DFT results

(0001)-oriented GaN with NH$_2$ (θ = 0.75) and NH$_3$ (θ = 0.25) preadsorbed on separate top Ga atoms, plus HF adsorbed at an areal density of 1.9 × 10¹⁴ cm⁻², 1.05 nm² surface cell by r2SCAN+rVV10 (remark: from a provisional projection; the polar slab has an unscreened field) => mean ICOHP of the intact back bonds to N before the modification (surface Ga bonded to 1 F of the added atoms) -5.64 eV, mean ICOHP of the intact back bonds to N after the modification (surface Ga bonded to 1 F of the added atoms) -5.97 eV
Br-adsorbed ZrN(100) (θ = 7.2 Br/nm², initially adsorbate-free surface), 0.84 nm² surface cell by r2SCAN+rVV10 (remark: from a provisional projection) => mean ICOHP of the intact back bonds to N before the modification (surface Zr bonded to 1 Br of the added atoms) -3.68 eV, mean ICOHP of the intact back bonds to N after the modification (surface Zr bonded to 1 Br of the added atoms) -3.40 eV
AlN(10-10), with one NH2 on each top Al and one H on each top N, after replacing 1.1 NH2 per nm² by Br, 0.93 nm² cell by r2SCAN+rVV10 (remark: from a provisional projection) => mean ICOHP of the intact back bonds to N before the modification (surface Al bonded to 1 Br of the added atoms) -5.41 eV, mean ICOHP of the intact back bonds to N after the modification (surface Al bonded to 1 Br of the added atoms) -5.56 eV